Calculated properties

formula & symmetry & theory & remark & result \\
\hline
GaFeLa & C2/m, no. 12 & r²SCAN & - & net magnetic moment μ 0.6 μB per atom \\
V2Ta2PbO11 & R-3m, no. 166 & r²SCAN & - & Vzz(V) -0.093 ×10²¹ V/m²; ηQ(V) 0.00; magnitude of e²qQ/h at the V site 0.117 MHz; highest pure quadrupole resonance frequency of vanadium 0.025 MHz \\
Rh5SrAs2 & Immm, no. 71 & r²SCAN & metallic, and in good metals electrons carry most of the heat & bulk-to-shear modulus ratio 2.39; longitudinal speed of sound 5.09 km s⁻¹; transverse sound velocity 2.64 km s⁻¹; average sound velocity 2.95 km s⁻¹; Debye temp. 343 K; minimal lattice thermal conductivity (k_min) 0.88 W/(m·K) \\
C9H10N4O2 & P-1, no. 2 & r2SCAN+rVV10 & - & bulk-to-shear modulus ratio 2.38; longitudinal speed of sound 3.75 km s⁻¹; transverse sound velocity 1.94 km s⁻¹; average sound velocity 2.18 km s⁻¹; Debye temp. 309 K; minimal lattice thermal conductivity (k_min) 0.97 W/(m·K) \\
Np3BiNa4S8 & R-3m, no. 166 & r2SCAN shifted to the HSE06 gap & - & n(0) 2.54; high-frequency dielectric constant 6.45; refractive index n (λ = 589 nm) 2.64; birefringence Δn at long wavelengths 0.373; 589 nm birefringence 0.223; lowest photon energy with direct absorption coefficient α_dir ≥ 1 μm⁻¹ 1.68 eV \\
Al2AgSr & R3m, no. 160 & r²SCAN & - & CIELAB lightness 72; a* 1; b* -5; colour coordinate C* (CIELAB) 5 \\
Sn2Ca6O & P-3m1, no. 164 & r²SCAN & - & Vzz(O) -0.96 ×10²¹ V/m²; ηQ(O) 0.00; magnitude of e²qQ/h at the O site 0.593 MHz; highest pure quadrupole resonance frequency of oxygen 0.178 MHz \\
Ir2EuLaB2N2 & P4mm, no. 99 & r²SCAN & - & volume per atom 14 Å³/atom \\
SrAu2S4O16 & C2/m, no. 12 & r²SCAN & - & shear elastic modulus 17.8 GPa; Young's modulus E 42.8 GPa; Poisson ratio 0.20; D_calc 4.09 g/cm3; bulk modulus B 16.7 GPa; universal anisotropy index A^U 2.7 \\
Y2W2O9 & Pbcn & r²SCAN & - & binding energy per atom relative to free atoms (SOC included) 6.72 eV atom⁻¹ \\
NaRbAsS3 & C2/m, no. 12 & HSE & - & calculated VBM–CBM gap 2.5 eV \\
RuMnSr4O8 & P4/mmm, no. 123 & r2SCAN+U & - & Bader volume averaged over Sr sites 16.1 Å^3; Bader volume averaged over Mn sites 6.8 Å^3; Bader volume averaged over Ru sites 9.9 Å^3; Bader volume averaged over O sites 13.2 Å^3 \\
Au2SrSiTe4 & I222, no. 23 & r2SCAN+rVV10 & - & number of electrons in occupied 5d states per Au atom 9.7; Au 5d-band center vs. VBM (occupied states) -3.90 eV; number of electrons in occupied 3p states per Si atom 2.5; number of electrons in occupied 5s states per Te atom 1.8; Te 5s-band center vs. VBM (occupied states) -11.69 eV; number of electrons in occupied 5p states per Te atom 4.5 \\
C8H10O5 & P21 & r2SCAN+rVV10 & - & effective electron mass along a* 7.9 m0; electron effective mass along b 8.8 m0; conduction-band effective mass along c 18 m0 \\
NbO2 & P21/c & r²SCAN & - & energy separation between the two highest valence bands 0.25 eV \\
W2Se3S & P-6m2 & r2SCAN+rVV10 & - & mn* parallel to the (001) plane 0.29 m0 \\